Computed values

F diffusion along the coincidence interface of Mo(110) with Si-terminated 3C-SiC(111), near-coincidence 6:5 cell, rotated through 19.5°, SiC layer under 2.3% and 0.2% in-plane strain / r²SCAN (remark: this method missed its lab check; an idealized interface) / migration activation energy Em of the F interstitial along [1̄11] 1.44 eV / migration activation energy Em of the F interstitial along [11̄2] 1.78 eV